First-principles data

According to r²SCAN molecular dynamics, the recoil ejection of Br from the surface of clean Ge(100)-p(2×2) buckled-dimer surface after addition of 3.1 Br atoms per nm² (one trajectory with 3.893 eV imparted along the outward normal to the topmost atom, Br, held to the surface by 1 Br-Ge bond, 1.28 nm² surface cell at 0 K) has a strongest attractive force pulling the bromine atom back towards the surface of 2.02 eV/Å, a vertical distance risen by Br at the point of strongest force of 0.60 angstrom, an outgoing angle θ_out measured from the normal as the Br gets clear of the surface of 20 deg, an E_∥ of Br as it clears the surface of 0.06 eV, a slab kinetic energy at the moment of Br escape of 0.26 eV and a largest slab-atom displacement at the moment the ejected Br comes clear of 0.82 angstrom.